DFT results

near-interface O vacancy in Al2O3/Ge(001), 0.6 Å into the amorphous Al2O3 from interface 2, the lower (001) face of Ge against Al2O3, at a site bonded to 1 Al + 2 Ge; HSE06 (remark: one site in one model; this method missed its lab check); isotropic part of the 73Ge hyperfine tensor at the atom with the largest spin, charge state -1 -216.0 MHz